Simulation summary

SnZnMgO$_4$ (Imma), Sn-site Al, site fraction 1/4
functional: DFT (PBEsol)
remark: doubtful: the moment doesn't fit the electron count, so bands are partly filled on this k-mesh
total magnetization of the cell: 0.525 μ_B
largest on-site spin moment: 0.051 μ_B

Mn$_3$Na$_2$O$_7$ (P$\bar{1}$), O-site N (site 5 of 7), site fraction 1/14
functional: LDA+U
total magnetization of the cell: 17 μ_B
largest on-site spin moment: 2.967 μ_B

Ge$_2$SiN$_4$ (Pm), neutral Ge vacancy (site 1 of 4), 42-atom host supercell
functional: DFT (r2SCAN)
total magnetization of the cell: 4 μ_B
largest on-site spin moment: 0.626 μ_B

yttrium monoaluminate (R$\bar{3}$c), Al-site Cd, site fraction 1/8
functional: DFT (r2SCAN)
total magnetization of the cell: 1 μ_B
largest on-site spin moment: 0.095 μ_B

Zr$_2$GeSiO$_8$ (I$\bar{4}$), Zr-site vanadium (site 2 of 2), site fraction 1/4
functional: DFT (LDA)
total magnetization of the cell: 1 μ_B
largest on-site spin moment: 0.801 μ_B

aluminium nitride (F$\bar{4}$3m), N-site Se, site fraction 1/16
functional: LAK
remark: doubtful
total magnetization of the cell: 0.405 μ_B
largest on-site spin moment: 0.009 μ_B

HfSi$_4$C$_5$ (I$\bar{4}$), C-site B (next to 4 Si), site fraction 1/20
functional: DFT (r2SCAN)
total magnetization of the cell: 1 μ_B
largest on-site spin moment: 0.172 μ_B

Ti$_2$CaPbO$_6$ (Pmm2), neutral O vacancy (site 4 of 4), 30-atom host supercell
functional: DFT (PBE)
remark: doubtful
total magnetization of the cell: 0.202 μ_B
largest on-site spin moment: 0.117 μ_B

SiC$_2$N$_4$ (Pn$\bar{3}$m), C-site Al, site fraction 1/8
functional: r2SCAN+D4
total magnetization of the cell: 1 μ_B
largest on-site spin moment: 0.224 μ_B

Zn$_3$Mg$_2$S$_5$ (R3m), Mg-site Sb (site 2 of 2), site fraction 1/8
functional: PW91
total magnetization of the cell: 1 μ_B
largest on-site spin moment: 0.230 μ_B

AlGaN$_2$ (C222), Al-site Pb, in-plane biaxial strain of -0.5%, (110) orientation (pseudocubic {100}), 1-in-8 substitution
functional: DFT (PBE)
total magnetization of the cell: 0.925 μ_B
largest on-site spin moment: 0.128 μ_B

Ti$_2$HfBa$_3$O$_9$ (Pmm2), Ba-site K (site 1 of 2), site fraction 1/6
functional: r2SCAN+rVV10
remark: doubtful: the moment doesn't fit the electron count, so bands are partly filled on this k-mesh
total magnetization of the cell: 0.875 μ_B
largest on-site spin moment: 0.146 μ_B

Cd$_3$MgTe$_4$ (R3m), Cd-site Ga (site 2 of 3), site fraction 1/12
functional: DFT (PBEsol)
remark: doubtful
total magnetization of the cell: 0.258 μ_B
largest on-site spin moment: 0.052 μ_B

In$_4$P$_2$AsSb (R3m), neutral P vacancy (site 2 of 2), 32-atom host supercell
functional: hybrid DFT (HSE06)
remark: doubtful
total magnetization of the cell: 0.245 μ_B
largest on-site spin moment: 0.030 μ_B

ZnCaO$_2$ (P3m1), Ca-site Ag (site 1 of 3), site fraction 1/12
functional: DFT (PBEsol)
total magnetization of the cell: 1 μ_B
largest on-site spin moment: 0.297 μ_B

Zn$_2$Cd$_3$BeS$_6$ (P3m1), Cd-site Bi (site 1 of 3), site fraction 1/9
functional: DFT (r2SCAN)
total magnetization of the cell: 1 μ_B
largest on-site spin moment: 0.274 μ_B

rock-salt lithium fluoride, neutral Li vacancy, 32-atom host supercell
functional: DFT (LDA)
total magnetization of the cell: 0.991 μ_B
largest on-site spin moment: 0.089 μ_B

CoCuAl (F-43m), Pb substituting for Al, 1 in 8
functional: DFT (PBE)
remark: doubtful
total magnetization of the cell: 5.855 μ_B

GeSiO$_4$ (P2$_1$2$_1$2), neutral Ge vacancy, 24-atom host supercell
functional: RPBE
total magnetization of the cell: 4 μ_B
largest on-site spin moment: 0.537 μ_B

ZnGaAlO$_4$ (R3m), O-site N (next to 3 Ga), x_N = 25%
functional: DFT (PBE)
total magnetization of the cell: 1 μ_B
largest on-site spin moment: 0.503 μ_B

titanium(IV) oxide (Pnma), O-site Cl (2-fold site), site fraction 1/16
functional: DFT (PBE)
remark: doubtful
total magnetization of the cell: 0.184 μ_B
largest on-site spin moment: 0.034 μ_B

ZrHf$_3$O$_8$ (P$\bar{4}$m2), Hf-site Bi (site 1 of 2), x_Bi = 16.7%
functional: DFT (PBE)
remark: doubtful
total magnetization of the cell: 0.263 μ_B
largest on-site spin moment: 0.054 μ_B

hafnium titanate (P$\bar{4}$2$_1$m), neutral H at an interstitial site, 24-atom host supercell
functional: LAK
remark: doubtful
total magnetization of the cell: 1 μ_B
largest on-site spin moment: 0.373 μ_B

In$_2$BPAs$_2$ (I$\bar{4}$m2), B-site Ge, site fraction 1/5
functional: DFT (PBEsol)
remark: doubtful
total magnetization of the cell: 0.004 μ_B
largest on-site spin moment: 0.000 μ_B

sodium ferrate(VI) (Cmcm), neutral Na vacancy (6-fold site), 28-atom host supercell
functional: DFT (r2SCAN)
total magnetization of the cell: 7 μ_B
largest on-site spin moment: 1.212 μ_B

Zn$_4$Mg$_3$O$_7$ (R3m), neutral Mg vacancy (site 1 of 3), 42-atom host supercell
functional: vdW-DF-cx
total magnetization of the cell: 1.93 μ_B
largest on-site spin moment: 0.391 μ_B

zinc-blende SiGe (F$\bar{4}$3m), Si-site In, site fraction 1/27
functional: DFT (PBE)
remark: doubtful
total magnetization of the cell: 0.141 μ_B
largest on-site spin moment: 0.006 μ_B

zinc-blende gallium monoarsenide, neutral Ga vacancy, 32-atom host supercell
functional: DFT (PBEsol)
remark: doubtful: the moment doesn't fit the electron count, so bands are partly filled on this k-mesh
total magnetization of the cell: 1.647 μ_B
largest on-site spin moment: 0.085 μ_B

α-gallium mononitride, neutral Ga vacancy, 36-atom host supercell
functional: DFT (PBEsol)
remark: doubtful
total magnetization of the cell: 3 μ_B

MoWHO5 (Imm2), far pair
functional: DFT (r2SCAN)
remark: doubtful
total magnetization of the cell: 0.366 μ_B
largest on-site spin moment: 0.074 μ_B

NbTaO$_5$ (Pmc2$_1$), Ta-site Mo, site fraction 1/4
functional: BLYP
total magnetization of the cell: 0.937 μ_B
largest on-site spin moment: 0.490 μ_B

AlGa$_3$In$_2$As$_6$ (P1), neutral Al-on-As antisite defect (site 6 of 6), 24-atom host supercell
functional: MS2
remark: doubtful: the moment doesn't fit the electron count, so bands are partly filled on this k-mesh
total magnetization of the cell: 0.776 μ_B
largest on-site spin moment: 0.062 μ_B